1. an O vacancy with added F near the interface of amorphous Al2O3 on amorphous SiO2, 0.5 Å into the amorphous SiO2 from interface 1: HSE06 (remark: one site in one model; a metastable level; includes a wider rearrangement of the stack; this method missed its lab check) ε(+1/0) − E_VBM, a-Al2O3 4.95 eV, ε(0/-1) − E_VBM, a-Al2O3 3.51 eV